Simulation summary

ZrSnS2Se2, Al_Sn center in a sheet, -0.5% in-plane biaxial strain, 25% Al doping
functional: PBEsol
z_max − z_min of the atomic positions: 3.209 Å
average distance from the dopant site to its 6 nearest neighbors: 2.526 Å
areal strain based on area per atom: 0.000 %

CdNiF4, film with its surfaces parallel to the (010) planes, t_film ≈ 10 Å, surface ∥ parent {110}_tet, H replacing the outermost F
functional: PBEsol
z_max − z_min of the atomic positions: 8.729 Å
minimum distance d_min from a substitution site to any atom in the rest of the slab: 1.781 Å